Compound; System; Method; Remark; Result
aqueous-phase Si–N bond breaking by HF in silicon nitride modeled by the SiF3-NHSiH3 cluster; no additional explicit H2O molecules, 1 mol/L etchant, associative route; LC-ωPBE-D3(BJ)/SMD//B3LYP-D4; this method missed its lab check; "Gibbs energy change ΔG for forming the prereaction complex from the separated reactants at 25 °C 22.8 kJ mol⁻¹; activation free energy ΔG‡ from the isolated reactants to TS1 at 25 °C (H transfer with formation of the Si-F bond) 80.5 kJ mol⁻¹; Gibbs free energy of the intermediate (adduct) relative to the separated reactants at 25 °C -52.0 kJ mol⁻¹; relative free energy of the product complex (PC) at 25 °C, with the sum of the isolated reactants set to zero -8.9 kJ mol⁻¹"
Ge-Ge bond oxidation of GeH2(OH)-GeH3 (germanium cluster model) by H2O2 with HF in aqueous solution; 3 extra explicit H2O, preassociated etchant at 1 mol/L, multistep oxidation; PBE0-D3(BJ)/SMD//B3LYP-D4; this method missed its lab check; "Gibbs energy change ΔG for forming the prereaction complex from the separated reactants at 25 °C 12.1 kJ mol⁻¹; Gibbs free energy of the intermediate (adduct) relative to the separated reactants at 25 °C 26.4 kJ mol⁻¹; Gibbs energy of the second transition state relative to the separated reactants (Ge-F forms, Ge-O forms, Ge-Ge breaks, O-O breaks and H transfer, 25 °C) 109.6 kJ/mol; relative free energy of the product complex (PC) at 25 °C, with the sum of the isolated reactants set to zero -355.3 kJ mol⁻¹"
the aqueous cleavage of the Si-H bond of Si-H at a corner of a ten-atom cage cut from silicon and capped with H, as on a (111) face (a cluster model of silicon) by acid hydrolysis with H3O⁺; 3 further explicit waters, etchant at 1 mol/L, direct path with no adduct; LC-ωPBE-D3(BJ)/SMD//B3LYP-D4; "this method missed its lab check; probably too high, as the hydronium must stay beside the bond"; "Gibbs energy change ΔG for forming the prereaction complex from the separated reactants at 25 °C 29.5 kJ mol⁻¹; Gibbs energy of activation Δ‡G from separated reactants (silicon–oxygen bond formation, silicon–hydrogen bond cleavage and 2 hydrogen transfers, T = 25 °C) 192.1 kJ mol⁻¹; relative free energy of the product complex (PC) at 25 °C, with the sum of the isolated reactants set to zero 0.5 kJ mol⁻¹"
F⁻-induced Ti–O bond scission in the TiO2 model cluster Ti(OH)3-OTi(OH)3 in water; microsolvated with 1 extra explicit H₂O, c(etchant) = 1 mol L⁻¹, new group adds to the metal first; r²SCAN-D4/SMD//B3LYP-D4; "this method missed its lab check; includes the metal's uptake of water; the metal may hold too few waters; with so few waters the separated reactants lie too high, so the etchant seems too reactive; forms with a further bridge, which can be much lower, were left out"; "Gibbs energy change ΔG for forming the prereaction complex from the separated reactants at 25 °C -45.2 kJ mol⁻¹; Gibbs free energy of the first transition state (Ti-F bond formation) relative to the separated reactants at 25 °C -26.2 kJ mol⁻¹; ΔG(INT) relative to isolated reactants (bond unbroken, new metal-bound group other than H₂O, T = 25 °C) -59.3 kJ mol⁻¹; relative free energy of TS2 at 25 °C (Ti-O cleavage, separated reactants taken as zero) -17.4 kJ mol⁻¹; relative free energy of the product complex (PC) at 25 °C, with the sum of the isolated reactants set to zero -29.1 kJ mol⁻¹"